reaction Mo(CH2CHCH2)Cp(CO)2* → Mo(cyclo[CCHCHCHCH])(CH2CHCH2)(CO)2* + H* on Mo(110) precovered with 9.1 NH per nm², surface cell area 1.75 nm²
functional: rev-vdW-DF2
remark: this method missed its lab check on clean surfaces' barriers; the layer has a lower arrangement that the search missed; the barrier may be too high, as the path starts above the reactants' lowest state; the layer rearranges into a higher form than its reference, and a lower one may exist
reaction barrier measured from the adsorbed reactant: 2.44 eV
transition-state energy referenced to the vapour-phase reactant: -0.59 eV
TS energy shift, covered minus clean surface, gas-referenced: 3.63 eV

the reaction Si3H8* → SiH3SiH2* + SiH3* on Si-terminated tetragonal MoSi2(112) precovered with 6.5 Br per nm², 1.24 nm² cell
functional: RPBE//rev-vdW-DF2
remark: the surface itself rearranges; the layer has a lower arrangement that the search missed; the barrier may be too high, as the path starts above the reactants' lowest state; the layer rearranges into a higher form than its reference, and a lower one may exist; the reactant is unbound in this method, so this means little
reaction barrier measured from the adsorbed reactant: 2.99 eV

the reaction RhCl(PF3)2* → RhCl(PF3)* + PF3* on Rh(111) precovered with 7.6 CO per nm², 1.57 nm² cell
functional: optB88-vdW//rev-vdW-DF2
remark: the same calculation in rev-vdW-DF2 missed its lab check on clean surfaces' barriers; the barrier may be too high, as the path starts above the reactants' lowest state; an earlier saddle may be higher
reaction barrier measured from the adsorbed reactant: 0.52 eV
transition-state energy referenced to the vapour-phase reactant: -2.27 eV
TS energy shift, covered minus clean surface, gas-referenced: 1.00 eV